the reaction Rh(MeCp)(chd)* → Rh(chd)* + (MeCp)* on Rh(111) precovered with 7.6 CO per nm², 1.57 nm² cell, chd: 1,3-cyclohexadiene; RPBE//rev-vdW-DF2 (remark: any barrier to entering the layer is left out; the saddle is mainly another motion than the bond's breaking); ETS relative to the gas-phase reactant: 1.35 eV
surface reaction AlI₃* → AlI₂* + I* over NiAl(110) (Al/Ni termination) at an acac coverage of 2.4 per nm², 1.64 nm² cell, acac: acetylacetonate; rev-vdW-DF2 (remark: this method missed its lab check on clean surfaces' barriers; the saddle has no imaginary mode on a rigid slab; DFT didn't follow the whole path); ETS relative to the gas-phase reactant: -1.52 eV
Ir(acac)(CO)₂(ads) → Ir(acac)(CO)(ads) + CO(ads) on Ir(111) at a precoverage of 11.2 Al nm⁻², 1.61 nm² cell, acac: acetylacetonate; RPBE//rev-vdW-DF2 (remark: the surface itself rearranges; the search may have missed a lower arrangement of the layer; a lower path, on which other bonds change too, may exist; DFT didn't follow the whole path); ETS relative to the gas-phase reactant: -1.32 eV
surface reaction (CH₃)₃CNH₂_ads → CH₃C(CH₂)(CH₃)NH₂_ads + H_ads on Ru(0001) with 2.9 × 10¹⁴ cm⁻² of preadsorbed CH₂CHCH₂, slab cell with a surface area of 1.02 nm²; r2SCAN+rVV10//rev-vdW-DF2 (remark: the same calculation in rev-vdW-DF2 missed its lab check on clean surfaces' barriers; any barrier to entering the layer is left out); ETS relative to the gas-phase reactant: -0.52 eV
Al(CH₃)₃(ads) → Al(CH₃)₂(ads) + CH₃(ads) on Cl-covered Mo(321), initial Cl coverage 7.2 atoms nm⁻², slab cell with a surface area of 1.11 nm²; RPBE//rev-vdW-DF2 (remark: the layer rearranges into a higher form than its reference, and a lower one may exist); ETS relative to the gas-phase reactant: 1.50 eV
reaction Co(tmeda)Cl2* → CoCl2* + tmeda* on Si-terminated CoSi2(111) precovered with 8.1 H per nm², 1.49 nm² cell, tmeda: tetramethylethylenediamine; r2SCAN+rVV10//rev-vdW-DF2 (remark: the same calculation in rev-vdW-DF2 missed its lab check on clean surfaces' barriers; the layer has a lower arrangement that the search missed); ETS relative to the gas-phase reactant: -1.32 eV